Computed values

GGA-PBEsol gives LaAg<sub>3</sub>In<sub>2</sub> (space group P6<sub>3</sub>/mmc) a lowest ω<sub>opt</sub>(Γ) (< 0 if imaginary) of 34.89 cm⁻¹.
GGA-PBEsol predicts that Zr<sub>4</sub>N (space group Cmce) has a lowest ω<sub>opt</sub>(Γ) (< 0 if imaginary) of 65.62 cm⁻¹.
GGA-PBEsol predicts that WP<sub>4</sub> (space group C2/c) has a lowest ω<sub>opt</sub>(Γ) (< 0 if imaginary) of 122.4 cm⁻¹.
PET-MAD-S 1.6 (machine-learned potential) predicts that BaCaZn (space group C2/m) has a lowest ω<sub>opt</sub>(Γ) (< 0 if imaginary) of 51.35 cm⁻¹.
GGA-PBEsol gives LaCo<sub>2</sub>Zn<sub>5</sub> (space group Immm) a lowest ω<sub>opt</sub>(Γ) (< 0 if imaginary) of 73.78 cm⁻¹.
GGA-PBEsol gives Sc<sub>3</sub>CuO (space group Cmcm) a lowest ω<sub>opt</sub>(Γ) (< 0 if imaginary) of 112.0 cm⁻¹.
PET-MAD-S 1.6 (machine-learned potential) predicts that V<sub>4</sub>ZnC<sub>2</sub>S (space group P-6m2) has a lowest ω<sub>opt</sub>(Γ) (< 0 if imaginary) of 110.4 cm⁻¹.
MACE-MPA-0 (machine-learned potential) gives TaNb<sub>11</sub> (space group Immm) (remark: doubtful: it relaxed to a cell whose proportions differ from the given one's by over 8%) a lowest ω<sub>opt</sub>(Γ) (< 0 if imaginary) of 80.89 cm⁻¹.
r²SCAN predicts that V<sub>5</sub>MnFe<sub>4</sub> (space group P4/mmm) (remark: doubtful) has a lowest ω<sub>opt</sub>(Γ) (< 0 if imaginary) of 84.19 cm⁻¹.
GGA-PBEsol predicts that ScIn<sub>2</sub>N<sub>3</sub> (space group P3m1) has a lowest ω<sub>opt</sub>(Γ) (< 0 if imaginary) of 71.26 cm⁻¹.
PET-MAD-S 1.6 (machine-learned potential) predicts that Ti<sub>5</sub>Sb (space group Cmmm) has a lowest ω<sub>opt</sub>(Γ) (< 0 if imaginary) of 140.8 cm⁻¹.
PET-OMAD-S+D3(BJ) (machine-learned potential) gives SrScAgSeTe2 (space group Cmcm) a lowest ω<sub>opt</sub>(Γ) (< 0 if imaginary) of 46.76 cm⁻¹.
MACE-MPA-0 (machine-learned potential) predicts that SrCuO<sub>4</sub> (space group P-1) (remark: doubtful: it relaxed to a cell whose proportions differ from the given one's by over 8%) has a lowest ω<sub>opt</sub>(Γ) (< 0 if imaginary) of 75.30 cm⁻¹.
PET-OMat-S (machine-learned potential) gives Ni<sub>3</sub>In (space group I4/mmm) a lowest ω<sub>opt</sub>(Γ) (< 0 if imaginary) of 145.4 cm⁻¹.
MACE-MPA-0 (machine-learned potential) gives MgHf<sub>2</sub>Ir<sub>3</sub> (space group P4/mmm) (remark: doubtful: it relaxed to a cell whose proportions differ from the given one's by over 8%) a lowest ω<sub>opt</sub>(Γ) (< 0 if imaginary) of 63.58 cm⁻¹.
MACE-MPA-0 (machine-learned potential) gives Cs<sub>2</sub>CuAuCl<sub>6</sub> (space group I4/mmm) a lowest ω<sub>opt</sub>(Γ) (< 0 if imaginary) of 25.89 cm⁻¹.